{"compound": "amorphous InGaZnO4 with a low mass density of 5.24 g cm⁻³", "system": "O atom (bonded to 2 In and 1 Ga; to 1 In, 1 Ga and 1 Zn without the defect; 3.64 Å from the defect) at interstitial H (charge -1; as a hydroxyl; nearest metals Zn at 2.5 Å, Ga at 2.7 Å, In at 2.9 Å, Ga at 3.3 Å and Ga at 3.6 Å)", "method": "HSE06 on r2SCAN geometries", "remark": "such values missed their lab check; a learned potential made the glass; metals trap two of the electrons, and in HSE06 such forms are almost never as stable as charge +1; includes a lasting rearrangement of the glass; the sign means little, as η is near 1", "¹⁷O C_Q [MHz]": -4.11}